DFT results

When a Hg atom occupying a Hf lattice site in monoclinic hafnium dioxide (net spin 1 μB at charge -1 and 0 μB at charge -2) is calculated with HISS, the ΔQ (-1/-2) is 3.20 amu^½ Å and the maximum displacement of any atom between the q = -1 and q = -2 geometries is 0.16 Å.
When the S–vacancy pair in diamond cubic elemental silicon (net spin 1 μB at charge +1 and 0 μB at charge 0) is calculated with r²SCAN (remark: the spin is unsure), the ΔQ (+1/0) is 3.94 amu^½ Å and the maximum displacement of any atom between the q = +1 and q = 0 geometries is 0.40 Å.